Calculated properties

reaction Co(tmeda)Cl2(g) + 6 SiH3Cl(g) → CoSi2(s) + tmeda(g) + 4 SiCl2(g) + 9 H2(g), tmeda: tetramethylethylenediamine | r2SCAN+rVV10//rev-vdW-DF2 (remark: this method missed its lab check, putting depositions too far uphill) | reaction energy without zero-point or thermal corrections: 4.94 eV | ΔG at 200 °C with each gas at 1 bar: 0.36 eV | ΔG at 300 °C with each gas at 1 bar: -0.47 eV | ΔG at 400 °C with each gas at 1 bar: -1.31 eV
gas-phase dissociation RhCp(CO)(SMe2)⁻ → RhCp(SMe2)⁻ + CO | ωB97M-V//ωB97X-D3(BJ) (remark: not checked against measurements; far from the other functionals) | dissociation energy at 0 K: 1.53 eV
InGaZnO4 quenched into the amorphous state at 270 K ps⁻¹, O atom (bonded to 1 In and 2 Ga; 3.48 Å from the defect) at interstitial H (charge +1; as a hydroxyl; nearest metals In at 2.7 Å, Zn at 2.8 Å, In at 2.8 Å, In at 3.1 Å and In at 3.1 Å) | LAK on r2SCAN geometries (remark: such values missed their lab check; a learned potential made the glass; includes a lasting rearrangement of the glass) | oxygen-17 quadrupolar coupling C_Q: 6.14 MHz
zinc-blende indium monoarsenide, lithium interstitial defect (Li_i) | DD-RSH-CAM + a hydrogenic model with r2SCAN's band mass (remark: a lower state may be missing; spin-orbit coupling matters here, and is left out; this method missed its lab check) | (0/+) thermodynamic transition level above the valence band edge: 0.53 eV | (0/+) thermodynamic transition level below the conduction band edge: 0.00 eV
B27 titanium monosilicide, (101) top surface, current along [010], single crystal with fully diffuse surfaces | r2SCAN + a Boltzmann size-effect model (remark: not checked against measurements; its bulk resistivity comes from a calculation that missed its lab check) | electrical resistivity as a 5 nm thin film at 295 K: 47.2 uOhm cm | electrical resistivity as a 10 nm thin film at 295 K: 34.4 uOhm cm | electrical resistivity as a 20 nm thin film at 295 K: 27.2 uOhm cm
the gas-phase reaction Mo(OMe)6 + NH3 → Mo(NH2)(OMe)5 + MeOH | transition-state theory on r2SCAN-D4//PBE0-D3(BJ) (remark: not checked against measurements; the barrier from the reactants' complex may be much higher) | log10(k_obs/s⁻¹) under pseudo-first-order conditions, 100 Pa co-reactant, 200 °C: -7.6 | log10(k_obs/s⁻¹) under pseudo-first-order conditions, 100 Pa co-reactant, 300 °C: -6.0 | log10(k_obs/s⁻¹) under pseudo-first-order conditions, 100 Pa co-reactant, 400 °C: -4.8
silicon vacancy near the interface between SiO2 and Si(001) in model 3, 0.6 Å into the Si from interface 2, at a site bonded to 2 O + 2 Si | HSE06 hybrid DFT (remark: one site in one model; this method missed its lab check) | isotropic part of the 29Si hyperfine tensor at the atom with the largest spin, charge state -1: -197.8 MHz
reaction C2H5* + O* → CH3CH* + OH* on the Pt(111) surface | RPBE//rev-vdW-DF2 (remark: not checked against measurements) | surface reaction energy ΔE, each adsorbate in its own cell: 0.08 eV
zinc-blende aluminium arsenide (space group F-43m), titanium-for-aluminum substitution (Ti_Al), in the growth that favours it most, with chemical potentials relative to the elements of -2.13 eV for Ti and -1.25 eV for Al | r2SCAN with HSE06 band edges (remark: not checked against measurements) | defect formation energy at the valence band maximum (q = +1): 0.68 eV | defect formation energy at the valence band maximum (q = 0): 1.69 eV | defect formation energy at the valence band maximum (q = -1): 3.50 eV | midgap formation energy: 1.69 eV
O3 on clean Co(0001), coverage 1.19 per nm², intact | vdW-DF2 (remark: at best metastable, as a reacted form is lower in r2SCAN+rVV10) | shortest O-Co bond length between adsorbate and surface: 1.86 Å
IrAl (CsCl type) (1 0 0) APB, Ir-rich, displacement vector 1/2[1 -1 1] | PBEsol + SOC + Landauer transport (remark: the same calculation in r2SCAN missed its lab check on pure metals' clean boundaries) | resistance-area product: 18.2 fΩ m² | electron reflection coefficient R (mean): 85.5 % | Landauer conductance per unit area: 0.04692 ×10¹⁵ S/m²
reaction Si2H6* → 2 SiH3* on Ni/Si-terminated NiSi(111) precovered with 2.6 Si per nm², 1.16 nm² cell | RPBE//rev-vdW-DF2 (remark: not checked against measurements) | surface reaction energy ΔE, each adsorbate in its own cell: -0.98 eV
pristine W(110), Ti atom (in C6H18N3Ti; bonded to 3 N, and to 2 W of the surface) of the adsorbed product of the step Ti(NMe2)4 → Ti(NMe2)3* + NMe2*, coverage 0.88 per nm² | RPBE ΔSCF on r2SCAN+rVV10 geometries (remark: its lab check passed, but had no case like this; its calibration, in a metal, may not carry over; the product may have lower forms; less sure for a transition metal in a compound) | Ti 2p3/2 XPS peak position on a Fermi-referenced binding-energy scale calibrated with one measured line: 454.27 eV
isolated system of one neutral carbon atom and one neutral neon atom, lowest electronic state found, head-on collision, by centre-of-mass energy | scalar-relativistic r2SCAN (remark: not checked against measurements) | minimum approach distance at an energy of 1000 eV: 0.2438 Å | minimum approach distance at an energy of 3000 eV: 0.1331 Å
dissociation of rearranged SiClBrI2⁺ into SiBrI2 and Cl⁺ in the gas phase | ωB97M-V//ωB97X-D3(BJ) (remark: not checked against measurements) | dissociation energy at 0 K: 8.02 eV
HfZrO4 (space group P21), interstitial Cu, an ordered alloy | HSE06 hybrid DFT (remark: a lower state may be missing; the carriers may be the host's own; this method missed its lab check on levels) | emission FWHM at 300 K for electron capture in charge state +2: 0.74 eV